crystal	symmetry	theory	result
C₁₀H₉ClN₄OS	P1̄, #2	r2SCAN+rVV10	electrons per atom (filled shells, N 2p) 3.3; band centre from the valence band top (filled shells, N 2p) -5.74 eV; electrons per atom (filled shells, S 3p) 4.4; band centre from the valence band top (filled shells, S 3p) -1.16 eV; electrons per atom (filled shells, Cl 3p) 5.1; band centre from the valence band top (filled shells, Cl 3p) -3.17 eV
Ba₆PdRh	P3̄1c, #163	r²SCAN	energy of formation -0.27 eV per atom
Cu₆PdPt₂	R3̄m, #166	r²SCAN	volume 12.9 Å³ per atom
AgF₆Rh	P1̄, #2	r²SCAN	net moment 0.25 μB per atom